| crystal | space group | case | method | remark | result |
|---|---|---|---|---|---|
| Co2InAg3Al4 | Amm2 | - | HISS | - | density of states within about 0.2 eV of the Fermi level 0.225 states/eV per atom; spin polarisation near the Fermi level -12.28 %; largest spin moment on one atom 1.482 μB |
| cubic HfFe5 intermetallic | F-43m, No. 216 | (001) in-plane biaxial strain of +2%, no out-of-plane cell relaxation | HSE | - | density of states within about 0.2 eV of the Fermi level 0.178 states/eV per atom; spin polarisation near the Fermi level 52.27 %; largest spin moment on one atom 3.158 μB |
| monoclinic Na2ScTiSe4 (sodium scandium titanium selenide) | P2/m, No. 10 | - | LAK | doubtful | density of states within about 0.2 eV of the Fermi level 0.413 states/eV per atom |
| RhCo6Pt | P4/mmm | -3% biaxial strain in the (100) plane | GGA-PBEsol | - | density of states within about 0.2 eV of the Fermi level 1.242 states/eV per atom; spin polarisation near the Fermi level -46.85 %; largest spin moment on one atom 1.748 μB; mean in-plane stress, positive in tension -10.42 GPa |
| cubic ScTa3 intermetallic | Fm-3m, No. 225 | - | HSE | - | density of states within about 0.2 eV of the Fermi level 1.165 states/eV per atom; mean Fermi velocity 3.867 10⁵ m/s |
| tetragonal BaCu2P2 (barium copper phosphide) | I4/mmm, No. 139 | - | WC | - | density of states within about 0.2 eV of the Fermi level 0.498 states/eV per atom |
| monoclinic Pt3Si4 (platinum silicide) | C2/m, No. 12 | - | OFR2 | - | density of states within about 0.2 eV of the Fermi level 0.340 states/eV per atom |
| tetragonal TiVSi (titanium vanadium silicide) | P4/nmm, No. 129 | - | MS-B86bl | - | density of states within about 0.2 eV of the Fermi level 0.553 states/eV per atom |
| trigonal Al3SbAs2 | P-3m1, No. 164 | - | WC | - | density of states within about 0.2 eV of the Fermi level 0.335 states/eV per atom |
| rhombohedral Na2CuSnCl6 (sodium copper tin chloride) | R3, No. 146 | - | HSE | - | density of states within about 0.2 eV of the Fermi level 0.176 states/eV per atom |
| Rb2WClI2Br3 | Fmm2 | - | optB86b-vdW | - | density of states within about 0.2 eV of the Fermi level 1.216 states/eV per atom |
| Ti6CSb | R-3 | - | r²SCAN | - | density of states within about 0.2 eV of the Fermi level 0.579 states/eV per atom |
| trigonal Ta2Cr3C2N3 | P3m1, No. 156 | (0001)-plane biaxial strain: -2.25% | GGA-PBEsol | - | density of states within about 0.2 eV of the Fermi level 0.230 states/eV per atom; energy relative to the unstrained cell 22.67 meV/atom; mean in-plane stress, positive in tension -17.98 GPa |
| trigonal W2ZrS5Te | P3m1, No. 156 | - | LDA | - | density of states within about 0.2 eV of the Fermi level 0.227 states/eV per atom |
| Au5Sn | R32 | - | revTPSS | - | density of states within about 0.2 eV of the Fermi level 0.265 states/eV per atom |
| monoclinic Hf4Co3Au intermetallic | Pm, No. 6 | - | r²SCAN+rVV10 | - | density of states within about 0.2 eV of the Fermi level 0.694 states/eV per atom |